r2SCAN run on hexagonal Mg3Ti4N2 (space group P6_3/mmc), (0001) surface plane (remark: on (0001), nearest to Mg) finished: H2O dissociation barrier starting from the gas-phase molecule at the r2SCAN level = 0.12 eV, activation barrier E_a for H2O(ads) dissociation calculated with the r2SCAN functional = 0.52 eV, r2SCAN transition-state energy for H2O dissociation = 0.12 eV
r2SCAN run on orthorhombic Hf4ZnN2 (space group Cmcm), (130) surface plane (remark: on (130), with the saddle 0.72 eV below the gas) finished: H2O dissociation barrier starting from the gas-phase molecule at the r2SCAN level = 0.00 eV
r2SCAN run on rhombohedral CaBi12BeTe21 (space group R3), (0001) surface plane (remark: on the first side of (0001), O next to Be, H to Te) finished: H2O dissociation barrier starting from the gas-phase molecule at the r2SCAN level = 0.50 eV, activation barrier E_a for H2O(ads) dissociation calculated with the r2SCAN functional = 0.96 eV, r2SCAN transition-state energy for H2O dissociation = 0.5 eV, r2SCAN energy of H2O fragments coadsorbed on neighboring sites = 0.03 eV
r2SCAN run on monoclinic NaMnZnIn14As16 (space group C2), (10-1) surface plane (remark: on the NaZnIn3As4 side of (10−1), O next to Na and Zn, H to As) finished: H2O dissociation barrier starting from the gas-phase molecule at the r2SCAN level = 0.07 eV, activation barrier E_a for H2O(ads) dissociation calculated with the r2SCAN functional = 0.87 eV, r2SCAN transition-state energy for H2O dissociation = 0.07 eV, r2SCAN energy of H2O fragments coadsorbed on neighboring sites = -0.52 eV
r2SCAN run on tetragonal Cu3Ga4Se8 (space group P-4), (101) surface plane (remark: on the Se side of (101), with the saddle 0.47 eV below the gas) finished: H2O dissociation barrier starting from the gas-phase molecule at the r2SCAN level = 0.00 eV
r2SCAN run on Zr3Hg2N2 (space group R-3m), (0001) surface (remark: on (0001), nearest to Hg) finished: H2O dissociation barrier starting from the gas-phase molecule at the r2SCAN level = 1.14 eV, activation barrier E_a for H2O(ads) dissociation calculated with the r2SCAN functional = 1.39 eV, r2SCAN transition-state energy for H2O dissociation = 1.14 eV
r2SCAN run on rhombohedral Hf4N5 (space group R-3m), (0001) surface plane (remark: on (0001), with the saddle 0.17 eV below the gas) finished: H2O dissociation barrier starting from the gas-phase molecule at the r2SCAN level = 0.00 eV
r2SCAN run on NiPt (space group R-3m), (0001) surface (remark: on the Ni side of (0001), with the saddle 0.20 eV below the gas) finished: H2O dissociation barrier starting from the gas-phase molecule at the r2SCAN level = 0.00 eV
r2SCAN run on trigonal V4C3S2 (space group P-3m1), (0001) surface plane (remark: on (0001), next to S) finished: H2O dissociation barrier starting from the gas-phase molecule at the r2SCAN level = 3.06 eV, activation barrier E_a for H2O(ads) dissociation calculated with the r2SCAN functional = 3.17 eV, r2SCAN transition-state energy for H2O dissociation = 3.06 eV, r2SCAN energy of H2O fragments coadsorbed on neighboring sites = 3.04 eV
r2SCAN run on orthorhombic Hf12Re5Os4Au5 (space group Cmmm), (100) surface plane (remark: on (100), next to Au) finished: H2O dissociation barrier starting from the gas-phase molecule at the r2SCAN level = 1.00 eV, activation barrier E_a for H2O(ads) dissociation calculated with the r2SCAN functional = 1.26 eV, r2SCAN transition-state energy for H2O dissociation = 1.00 eV, r2SCAN energy of H2O fragments coadsorbed on neighboring sites = 0.46 eV
r2SCAN run on orthorhombic SrCa2Ru2O7 (space group Cmc2_1), (100) surface plane (remark: on (100), with the saddle 1.00 eV below the gas) finished: H2O dissociation barrier starting from the gas-phase molecule at the r2SCAN level = 0.00 eV
r2SCAN run on rock-salt MnN, (110) surface plane (remark: on (110), with the saddle 0.54 eV below the gas) finished: H2O dissociation barrier starting from the gas-phase molecule at the r2SCAN level = 0.00 eV
r2SCAN run on rhombohedral Zr3Pb2C2 (space group R-3m), (0001) surface plane (remark: on (0001), next to Pb) finished: H2O dissociation barrier starting from the gas-phase molecule at the r2SCAN level = 1.39 eV, activation barrier E_a for H2O(ads) dissociation calculated with the r2SCAN functional = 1.49 eV, r2SCAN transition-state energy for H2O dissociation = 1.39 eV, r2SCAN energy of H2O fragments coadsorbed on neighboring sites = 0.99 eV
r2SCAN run on NaGaSi (space group P4/nmm), (001) surface (remark: on (001), with the saddle 0.16 eV below the gas) finished: H2O dissociation barrier starting from the gas-phase molecule at the r2SCAN level = 0.00 eV
r2SCAN run on Mo3OsPt2 (space group Pmma), (001) surface (remark: on (001), O next to Mo, H to Pt) finished: H2O dissociation barrier starting from the gas-phase molecule at the r2SCAN level = 0.05 eV, activation barrier E_a for H2O(ads) dissociation calculated with the r2SCAN functional = 0.64 eV, r2SCAN transition-state energy for H2O dissociation = 0.05 eV
r2SCAN run on rhombohedral Nb2AuC (space group R-3m), (0001) surface plane (remark: on (0001), next to Au) finished: H2O dissociation barrier starting from the gas-phase molecule at the r2SCAN level = 1.45 eV, activation barrier E_a for H2O(ads) dissociation calculated with the r2SCAN functional = 1.72 eV, r2SCAN transition-state energy for H2O dissociation = 1.45 eV, r2SCAN energy of H2O fragments coadsorbed on neighboring sites = 1.02 eV